DFT results

When interstitial Ni in zinc-blende AlP in F-43m (neutral) is calculated with DFT-HSE06, the d(Ni–P) for the 4 closest P atoms is 2.39 Å and the d(Ni–Al) for the 6 closest Al atoms is 2.73 Å.